Calculated properties

Calculations on CsAuHgTe2 [Cmme] with HSE06 yield a computed band gap of 1.5 eV.